Calculated properties

When CoAu2(CN)8·8H2O [P-1] is calculated with r2SCAN+rVV10, the O–H nearest-neighbor distance is 0.97 Å, the C–N nearest-neighbor distance is 1.15 Å, the Au–C nearest-neighbor distance is 1.99 Å and the Co–O nearest-neighbor distance is 2.04 Å.
We ran r2SCAN on rhombohedral EuY2Cu2Al7 [R-3m, #166] and found that its 3d orbital population per Cu atom (occupied states) is 9.7, its normalized first moment of the occupied Cu 3d projected density of states about E_F is -3.58 eV, its 3p orbital population per Al atom (occupied states) is 2.3 and its normalized first moment of the occupied Al 3p projected density of states about E_F is -3.14 eV.
We ran r2SCAN+rVV10 on monoclinic Ni2HfTe3 [P2_1/m, #11] and found that its Fermi-level DOS projected onto Ni 3d orbitals (per eV per Ni atom) is 0.98, its Fermi-level DOS projected onto Hf 5d orbitals (per eV per Hf atom) is 0.40, its Fermi-level DOS projected onto Te 5s orbitals (per eV per Te atom) is 0.012 and its Fermi-level DOS projected onto Te 5p orbitals (per eV per Te atom) is 0.44.
We ran r2SCAN+rVV10 on monoclinic NaBiCuBr5 [C2/c, #15] and found that its formation enthalpy is -0.90 eV atom⁻¹.
When triclinic C8H16CuN8Ni [P-1, #2] is calculated with r2SCAN+rVV10, the formation enthalpy is -0.08 eV atom⁻¹.
When tetragonal CaZrCu2 [P4/mmm, #123] is calculated with r2SCAN, the 4d orbital population per Zr atom (occupied states) is 3.4, the normalized first moment of the occupied Zr 4d projected density of states about E_F is -2.08 eV, the 3d orbital population per Cu atom (occupied states) is 9.7 and the normalized first moment of the occupied Cu 3d projected density of states about E_F is -3.25 eV.
We ran r2SCAN on orthorhombic NbW6Mo [Cmmm, #65] and found that its DOS at the Fermi level is 0.39 per eV per atom.
We ran r2SCAN on orthorhombic GaTa2V2Se8 [Imm2, #44] and found that its calculated direct band gap is 0.63 eV and its bandgap calculated with spin–orbit coupling (SOC) is 0.16 eV.